DFT (r2SCAN) run on a-InGaZnO4, O atom (bonded to 2 In and 2 Zn; 3.04 Å from the defect) at interstitial H (charge -1; as a hydroxyl; nearest metals Zn at 2.2 Å, Ga at 2.2 Å, Ga at 2.6 Å, Zn at 2.8 Å and In at 3.1 Å) (remark: not checked against measurements; a learned potential made the glass; metals trap two of the electrons, and in HSE06 such forms are almost never as stable as charge +1; includes a lasting rearrangement of the glass; without the cell's charged background, about 0.2 eV higher per unit of positive charge; with the core hole its sign may differ) finished: initial-state contribution to the O 1s binding energy shift from the average over O atoms in the defect-free film = 0.22 eV, O 1s binding energy shift in the initial-state approximation, relative to the same atom without the defect = -0.22 eV